monoclinic RbB₁₈N₁₈(N₃) (Pm, #6) by r2SCAN+rVV10 -> density 2.31 g cm⁻³, energy relative to competing phases 18 meV atom⁻¹, cohesive energy Ec 6.65 eV/atom